Calculated properties

We ran r2SCAN+rVV10 on the reaction O-H* + BuCHCH2 → O-(BuCHCH2·H)* (BuCHCH2 = 1-hexene) on methylated amorphous SiO2 (a model of SiOCH), with 2.8 Si-CH3 and 1.4 OH per nm² (1.45 nm² cell) (remark: one patch of a glass that a learned potential made; the slab may have a lower form) and found that its H–C separation at the saddle point for the bond that forms is 1.19 Å, its C–O separation at the saddle point for the bond that forms is 2.27 Å, its d_TS(O–H) of the bond cleaved in the reaction is 1.57 Å, its lower bound on the saddle-point imaginary frequency is 895 cm-1 and its zero-point energy of the transition state less that of the separated reactants is -0.06 eV.
When the band of the antisymmetric N-H stretch of hydrogen-bonded NH2 bonded to Si (one mode per cell) at the reacting site after the step Mo(CO)6 → Mo(CO)5* + CO on β-Si3N4(0001) (NH2: 6.0 nm⁻², NH: 6.0 nm⁻²) (cell covering 1.5 square nanometres) is calculated with rev-vdW-DF2 (remark: not checked against measurements; the product may have lower forms), the infrared intensity per cell for polarization perpendicular to the surface is 24 km/mol.
We ran r2SCAN+rVV10 on RP Sr3Ti2O7 (pseudomorphic (001) layer, equibiaxial strain +1%, crystal symmetry I4/mmm) (remark: not checked against measurements) and found that its effective number of nearest neighbors around Ti is 6, its maximum displacement d_max of Ti from its ideal site is 0.04 Å and its maximum displacement d_max of O from its ideal site is 0.05 Å.
When gaseous MgCp2(SMe2) is calculated with PBE0-D3(BJ), the shortest Mg-C distance, centre to ligand is 2.389 Å, the longest Mg–C distance from central atom to ligand is 2.396 Å, the d(Mg-S), centre to ligand is 2.751 Å, the intrinsic atomic orbital (IAO) charge of the central Mg atom is 1.73 e and the net Bader charge on the Mg center is 1.72 e.
We ran HSE06 on the C interstitial near the SiO2/4H-SiC(11-20) interface (0.9 Å into the amorphous SiO2 from interface 1, bonded to 1 C + 2 Si at charge +2, bonded to 1 C + 2 Si at charge -2, Fermi level at the VBM of 4H-SiC, against graphite) (remark: one site in one model; includes a wider rearrangement of the stack; the defect moves or rebonds away from this site; not checked against measurements) and found that its formation energy (q = -1) is 6.62 eV.
We ran BEEF-vdW on rescaled rev-vdW-DF2 geometries on Si substituting for one Ir atom 4.6 Å beneath the stepped Ir(211) surface (remark: the same calculation in rev-vdW-DF2 missed its lab check on pure metals) and found that its E_f(Si_Ir) with respect to solid Si and Ir is -0.24 eV.
When a C atom (in C6H6N; bonded to N and 2 C, and to Mo of the surface) of the adsorbed product of the step aniline → NHPh* + H* (aniline dissociates at a bond to H) on bare Mo(110) (coverage 0.89 per nm²) is calculated with r2SCAN ΔSCF on r2SCAN+rVV10 geometries (remark: not checked against measurements; the product may have lower forms), the core-level C 1s binding-energy shift (relative to C bonded to N and 2 C in gaseous aniline, after adding the adsorbate-free surface's work function) is -1.48 eV, the initial-state part of the C 1s shift (relative to C bonded to N and 2 C in gaseous aniline, after adding the adsorbate-free surface's work function) is 1.59 eV and the final-state (screening) part of the C 1s shift (relative to C bonded to N and 2 C in gaseous aniline, after adding the adsorbate-free surface's work function) is -3.07 eV.
When the third transition state in the aqueous cleavage of the Si-O bond of SiF3-OSi(OH)3 (a cluster model of SiO2) by H3PO4 with H3O⁺ (3 further explicit waters, etchant at 1 mol/L, its parts already together, associative path; at this point: H transfer) is calculated with B3LYP-D4/C-PCM (remark: a structure keeps a stray imaginary mode; the vibrations don't confirm a saddle), the Si-O bond distance (bond to the leaving group) is 1.827 Å and the magnitude of the imaginary frequency ν‡ is 27 cm-1.